We ran PBE on MoNbS4 in P-6m2 and found that its density of states within about 0.4 eV of the Fermi level is 0.359 states/eV per atom.
When NbTi2N3 in I4/mmm is calculated with PBE, the density of states within about 0.4 eV of the Fermi level is 0.448 states/eV per atom.